Calculations on WTaB₂ in I4₁md (spin-orbit: if heavy) with Eliashberg theory (on r²SCAN's linear response, with PBEsol's spin-orbit correction) yield a superconducting temperature by isotropic Eliashberg theory in r2SCAN, with any correction for spin-orbit coupling of 1.4 K, a superconducting temperature by anisotropic Eliashberg theory in r2SCAN, with any correction for spin-orbit coupling of 1.4 K, an electron-phonon coupling λ of 0.47, a logarithmic mean energy of the phonons that couple of 26.9 meV, a Sommerfeld coefficient γ in r2SCAN, with any correction for spin-orbit coupling of 4.26 mJ/(mol K²) and a London penetration depth without defects in r2SCAN, with any correction for spin-orbit coupling of 47 nm.

With isotropic Eliashberg theory in r²SCAN, we obtain for Ru₅CrB₁₂ in P6̄m2 (spin-orbit: if heavy) a superconducting temperature by isotropic Eliashberg theory in r2SCAN, with any correction for spin-orbit coupling of 0.0 K.

With isotropic Eliashberg theory in r²SCAN, we obtain for RhRuTi₂ in Fm3̄m (spin-orbit: if heavy) a superconducting temperature by isotropic Eliashberg theory in r2SCAN, with any correction for spin-orbit coupling of 5.5 K.

Calculations on W₇N in Amm2 (spin-orbit: if heavy) with Eliashberg theory (on r²SCAN's linear response, with PBEsol's spin-orbit correction) yield a superconducting temperature by isotropic Eliashberg theory in r2SCAN, with any correction for spin-orbit coupling of 2.2 K, a superconducting temperature by anisotropic Eliashberg theory of 3.2 K, an electron-phonon coupling λ of 0.54, a logarithmic mean energy of the phonons that couple in r2SCAN, with any correction for spin-orbit coupling of 20.5 meV, a Sommerfeld coefficient γ in r2SCAN, with any correction for spin-orbit coupling of 13.12 mJ/(mol K²) and a London penetration depth without defects in r2SCAN, with any correction for spin-orbit coupling of 48 nm.

With isotropic Eliashberg theory in r²SCAN, we obtain for Ti₄N₃ in C2/m a superconducting temperature by isotropic Eliashberg theory in r2SCAN, with any correction for spin-orbit coupling of 0.6 K.

Calculations on Hf4Ta3Mo4Os in R3m (spin-orbit: if heavy) with Eliashberg theory (on r²SCAN's linear response, with PBEsol's spin-orbit correction) yield a superconducting temperature by isotropic Eliashberg theory in r2SCAN, with any correction for spin-orbit coupling of 0.0 K, a superconducting temperature by anisotropic Eliashberg theory in r2SCAN, with any correction for spin-orbit coupling of 0.0 K, an electron-phonon coupling λ in r2SCAN, with any correction for spin-orbit coupling of 0.24, a logarithmic mean energy of the phonons that couple in r2SCAN, with any correction for spin-orbit coupling of 16.0 meV, a Sommerfeld coefficient γ in r2SCAN, with any correction for spin-orbit coupling of 15.56 mJ/(mol K²) and a product of λ and the phonons' mean square energy of 82 meV².

Calculations on MoTi₄C₅ in I4/m (spin-orbit: if heavy) with isotropic Eliashberg theory in r²SCAN yield a superconducting temperature by isotropic Eliashberg theory in r2SCAN, with any correction for spin-orbit coupling of 5.8 K.

Calculations on ReB2-type ruthenium diboride in P6₃/mmc (spin-orbit: if heavy) with isotropic Eliashberg theory in r²SCAN yield a superconducting temperature by isotropic Eliashberg theory in r2SCAN, with any correction for spin-orbit coupling of 4.1 K.

With isotropic Eliashberg theory in r²SCAN, we obtain for RhCuSe₄ in P2₁/c (spin-orbit: if heavy) a superconducting temperature by isotropic Eliashberg theory in r2SCAN, with any correction for spin-orbit coupling of 0.2 K.

With isotropic Eliashberg theory in r²SCAN, we obtain for Nb₄BAs₃ in P6₃/mmc (spin-orbit: if heavy) a superconducting temperature by isotropic Eliashberg theory in r2SCAN, with any correction for spin-orbit coupling of 0.0 K.

Calculations on ordered Na₀.₅Li₀.₅C₆ in P6̄m2 (spin-orbit: if heavy) with isotropic Eliashberg theory in r²SCAN yield a superconducting temperature by isotropic Eliashberg theory in r2SCAN, with any correction for spin-orbit coupling of 0.9 K.

Calculations on ZnHg₂LaBa₂ in P4/mmm (spin-orbit: if heavy) with Eliashberg theory (on r²SCAN's linear response, with PBEsol's spin-orbit correction) yield a superconducting temperature by isotropic Eliashberg theory in r2SCAN, with any correction for spin-orbit coupling of 0.4 K, a superconducting temperature by anisotropic Eliashberg theory in r2SCAN, with any correction for spin-orbit coupling of 0.4 K, an electron-phonon coupling λ in r2SCAN, with any correction for spin-orbit coupling of 0.49, a logarithmic mean energy of the phonons that couple in r2SCAN, with any correction for spin-orbit coupling of 6.6 meV, a Sommerfeld coefficient γ in r2SCAN, with any correction for spin-orbit coupling of 12.67 mJ/(mol K²) and a London penetration depth without defects in r2SCAN, with any correction for spin-orbit coupling of 61 nm.

Calculations on Sc₃O₂S₂ in R3̄m (spin-orbit: if heavy) with isotropic Eliashberg theory in r²SCAN yield a superconducting temperature by isotropic Eliashberg theory in r2SCAN, with any correction for spin-orbit coupling of 24.5 K.

Calculations on In₄Nb₅Ca in P4/mmm (spin-orbit: if heavy) with isotropic Eliashberg theory in r²SCAN yield a superconducting temperature by isotropic Eliashberg theory in r2SCAN, with any correction for spin-orbit coupling of 3.8 K.

With isotropic Eliashberg theory in r²SCAN, we obtain for Be₄AgCu₅ in P4mm (spin-orbit: if heavy) a superconducting temperature by isotropic Eliashberg theory in r2SCAN, with any correction for spin-orbit coupling of 0.0 K.

With isotropic Eliashberg theory in r²SCAN, we obtain for pentatitanium trisilicide in I4/mcm (spin-orbit: if heavy) a superconducting temperature by isotropic Eliashberg theory in r2SCAN, with any correction for spin-orbit coupling of 0.2 K.

Calculations on MgCa₃O in Pm3̄m with isotropic Eliashberg theory in r²SCAN yield a superconducting temperature by isotropic Eliashberg theory in r2SCAN, with any correction for spin-orbit coupling of 0.0 K.

With isotropic Eliashberg theory in r²SCAN, we obtain for AgCs₃ in P6₃/mcm (spin-orbit: if heavy) a superconducting temperature by isotropic Eliashberg theory in r2SCAN, with any correction for spin-orbit coupling of 0.0 K.

With isotropic Eliashberg theory in r²SCAN, we obtain for full-Heusler AlTiRu₂ (spin-orbit: if heavy) a superconducting temperature by isotropic Eliashberg theory in r2SCAN, with any correction for spin-orbit coupling of 1.8 K.

Calculations on Tc₂Zr₂C₃ in C2/m (spin-orbit: if heavy) with isotropic Eliashberg theory in r²SCAN yield a superconducting temperature by isotropic Eliashberg theory in r2SCAN, with any correction for spin-orbit coupling of 0.0 K.

With Eliashberg theory (on r²SCAN's linear response, with PBEsol's spin-orbit correction), we obtain for Pd3Pb2S2 in Pmmn (spin-orbit: if heavy) a superconducting temperature by isotropic Eliashberg theory in r2SCAN, with any correction for spin-orbit coupling of 0.0 K, a superconducting temperature by anisotropic Eliashberg theory in r2SCAN, with any correction for spin-orbit coupling of 0.0 K, an electron-phonon coupling λ in r2SCAN, with any correction for spin-orbit coupling of 0.27, a logarithmic mean energy of the phonons that couple in r2SCAN, with any correction for spin-orbit coupling of 8.6 meV, a Sommerfeld coefficient γ in r2SCAN, with any correction for spin-orbit coupling of 4.37 mJ/(mol K²) and a product of λ and the phonons' mean square energy of 51 meV².

Calculations on RhLi₄H₄ in I4/m (spin-orbit: if heavy) with isotropic Eliashberg theory in r²SCAN yield a superconducting temperature by isotropic Eliashberg theory in r2SCAN, with any correction for spin-orbit coupling of 0.0 K.

With isotropic Eliashberg theory in r²SCAN, we obtain for Tc₁₅VZr₄MgSc₃ in P3m1 (spin-orbit: if heavy) a superconducting temperature by isotropic Eliashberg theory in r2SCAN, with any correction for spin-orbit coupling of 9.3 K.

Calculations on LiB2C2 in Pnnm (spin-orbit: if heavy) with isotropic Eliashberg theory in r²SCAN yield a superconducting temperature by isotropic Eliashberg theory in r2SCAN, with any correction for spin-orbit coupling of 20.5 K.